DFT results

Compound  System  Theory  TS bond length of the new Ti-O bond [angstrom]  TS bond length of the new H-O bond [angstrom]  TS bond length of the new H-Br bond [angstrom]  Interatomic O-H distance at the TS for the shorter of two bonds that break [angstrom]  Interatomic O-H distance at the TS for the longer of two bonds that break [angstrom]  TS bond length of the scissile Ti-Br bond [angstrom]
hydroxylated α-cristobalite SiO2(101) (single silanols, 4.9 OH/nm²)  reaction O-TiBr3* + H2O → O-TiBr2(OH)* + HBr (co-reactant's ligand exchange; following O-H* + TiBr4 → O-TiBr3* + HBr; the grafted Ti is bonded to one O of the surface), computational cell spanning 1.63 nm^2  r²SCAN+rVV10  1.84  1.03  1.70  1.19  1.50  3.61